DFT results

| formula | space group | system | theory | remark | result |
|---|---|---|---|---|---|
| monoclinic TiZrCa2O6 | C2/m, no. 12 | - | r2SCAN | doubtful: two programs disagree under PBEsol | static dielectric constant 86.6 |
| tetragonal CdLiPTe4 | I-4, no. 82 | - | WC | - | formation energy -0.17 eV/atom |
| monoclinic Ga3Mg6Si2Ge | C2, no. 5 | (001) in-plane biaxial strain of -1.6% | HISS | - | density of states within about 0.4 eV of the Fermi level 0.150 states/eV per atom; energy relative to the unstrained cell 4.848 meV/atom; mean in-plane stress, positive in tension -2.564 GPa |
| trigonal MoVSSe3 | P3m1, no. 156 | in the unit cell of TaMoSSe3 | r2SCAN+D3(BJ) | - | net magnetic moment 0.17 μB/atom |
| hexagonal BiFeV | P63/mmc, no. 194 | - | PBEsol+SOC | - | density of states within about 0.2 eV of the Fermi level 1.379 states/eV per atom; largest orbital moment on one atom, in size 0.046 μB |
| L12 PdPt3 | - | in the unit cell of Pt3Ag | PBEsol | - | lowest optical phonon at the zone centre (negative if imaginary) 118.9 cm⁻¹; electron-phonon coupling constant λ 0.467; electrons' mean free path at 300 K 5.643 nm |
| hexagonal LaTeF | P63/mmc, no. 194 | - | PBEsol | - | formation energy -2.76 eV/atom |
| orthorhombic Pt6FeMn2Mg3 | Cmmm, no. 65 | - | MACE-MPA-0 (machine-learned potential) | not the ground state | volume 15.2 Å³/atom |